crystal & space group & theory & magnetization M [μ_B/atom] \\
\hline
TaOF3 & Cmcm & DFT (r2SCAN) & 0.00 \\
LaRu2Si2 & I4/mmm & r2SCAN+rVV10 & 0.00 \\
Sn$_{2}$OS & P4/nmm, #129 & HSE06+D3 & 0.00 \\
CdTaF$_{7}$ & Imma, #74 & DFT (r2SCAN) & 0.00 \\
PbZrS3 & Pnma & DFT (r2SCAN) & 0.00 \\
ZnS$_{3}$ & P$\bar{4}$2$_{1}$m, #113 & DFT (r2SCAN) & 0.00 \\
YOs$_{2}$SiC & Cmcm, #63 & DFT (r2SCAN) & 0.00 \\
rutile TiO2 & P42/mnm & DFT (r2SCAN) & 0.00 \\